TiRh2Be in Fm-3m, #225 / DFT-r2SCAN / RMS Fermi velocity vF,rms: 5.52 10⁵ m/s / unscreened plasma frequency along a: 2.21 eV / plasma frequency ωp along b: 2.21 eV / unscreened plasma frequency along c: 2.21 eV
SrCu2Al3 in P6/mmm, #191 / DFT-r2SCAN / RMS Fermi velocity vF,rms: 8.57 10⁵ m/s / unscreened plasma frequency along a: 5.32 eV / plasma frequency ωp along b: 5.32 eV / unscreened plasma frequency along c: 5.28 eV
MnNi4Ga3 in R-3m, #166 / DFT-r2SCAN / RMS Fermi velocity vF,rms: 5.34 10⁵ m/s / unscreened plasma frequency along a: 5.73 eV / plasma frequency ωp along b: 5.73 eV / unscreened plasma frequency along c: 3.95 eV
Mn4Co3 in R-3, #148 / DFT-r2SCAN / RMS Fermi velocity vF,rms: 2.44 10⁵ m/s / unscreened plasma frequency along a: 2.62 eV / plasma frequency ωp along b: 2.62 eV / unscreened plasma frequency along c: 3.08 eV
MnIrSi in Pnma, #62 / DFT-r2SCAN / RMS Fermi velocity vF,rms: 1.93 10⁵ m/s / unscreened plasma frequency along a: 0.53 eV / plasma frequency ωp along b: 0.50 eV / unscreened plasma frequency along c: 0.47 eV
Y2Rh2Al in Immm, #71 / DFT-r2SCAN / RMS Fermi velocity vF,rms: 4.52 10⁵ m/s / unscreened plasma frequency along a: 5.05 eV / plasma frequency ωp along b: 2.47 eV / unscreened plasma frequency along c: 2.85 eV
Pt2CuAl in P4/mmm, #123 / DFT-r2SCAN / RMS Fermi velocity vF,rms: 7.42 10⁵ m/s / unscreened plasma frequency along a: 3.79 eV / plasma frequency ωp along b: 3.79 eV / unscreened plasma frequency along c: 5.18 eV
Zr6Cu16Al7 in Fm-3m, #225 / DFT-r2SCAN / RMS Fermi velocity vF,rms: 2.43 10⁵ m/s / unscreened plasma frequency along a: 2.07 eV / plasma frequency ωp along b: 2.07 eV / unscreened plasma frequency along c: 2.07 eV
Rh5Ga2Al in Pbam, #55 / DFT-r2SCAN / RMS Fermi velocity vF,rms: 2.63 10⁵ m/s / unscreened plasma frequency along a: 2.83 eV / plasma frequency ωp along b: 2.08 eV / unscreened plasma frequency along c: 3.31 eV
Cu8Sn in I4/mmm, #139 / DFT-r2SCAN / RMS Fermi velocity vF,rms: 9.67 10⁵ m/s / unscreened plasma frequency along a: 7.40 eV / plasma frequency ωp along b: 7.40 eV / unscreened plasma frequency along c: 7.57 eV
LaMg2Ni9 in R-3m, #166 / DFT-r2SCAN / RMS Fermi velocity vF,rms: 2.67 10⁵ m/s / unscreened plasma frequency along a: 3.20 eV / plasma frequency ωp along b: 3.20 eV / unscreened plasma frequency along c: 2.74 eV
Li2MgAl5 in I4/mmm, #139 / DFT-r2SCAN / RMS Fermi velocity vF,rms: 10.86 10⁵ m/s / unscreened plasma frequency along a: 7.99 eV / plasma frequency ωp along b: 7.99 eV / unscreened plasma frequency along c: 7.36 eV